Compound & Space group & System & Theory & Remark & Ionization energy [eV] & lab value \\
\hline
TiO$_{2}$-II(100) surface & - & 9.2-Å-thick slab & LDA & - & 7.97 & TiO2 (anatase, I41/amd): ionisation energy 7.3 eV (valence band maximum relative to vacuum) \\
In$_{2}$Ga$_{2}$AlP$_{5}$(11$\bar{2}$0) surface & R3m, #160 & 6.0-Å-thick slab & PBEsol & - & 5.40 & - \\
HgZnSeTe(11$\bar{2}$0) surface & R3m, #160 & 8.5-Å-thick slab & PBE & - & 5.11 & - \\
BN & Fmm2 & sheet, 5 layers & LDA & - & 6.16 & - \\
Zn5S2Se3 & I-4m2 & (100) surface, 8.0 Å film & PBE & - & 5.79 & - \\
TiSeTe & - & sheet & PBEsol & - & 5.29 & - \\
MgSn$_{5}$O$_{6}$ & Pmm2, #25 & 2D slab, 1 layer thick & HSE06@PBE & doubtful & 6.09 & - \\
2H-WTe2 & P63/mmc & sheet, 3 layers & RPBE & - & 4.43 & - \\